First-principles data

When PtPdSi2 (Pmn21) (at 6 GPa) is calculated with GGA-PBE, the volume is 14.7 Å³/atom.
We ran RPBE on CsPbBr3 (I4/mcm) (remark: doubtful: it includes the strain energy of another functional's geometry) and found that its energy relative to the Pm-3m structure is -7.31 meV/atom.